Compound & Space group & System & Method & Result \\
\hline
MgNi2SbO6 & R3 & Cd substituting for Ni (site 2 of 2), 1 in 8 & PBEsol & density of states within about 0.4 eV of the Fermi level 0.268 states/eV per atom; spin polarisation near the Fermi level 55.28 %; net spin moment of the cell 9.998 μB; largest spin moment on one atom 1.273 μB \\
Sc$_5$Ru$_4$Ga & No. 123 & (110) facet, 9.1 Å film & HISS & calculated band gap 0.00 eV \\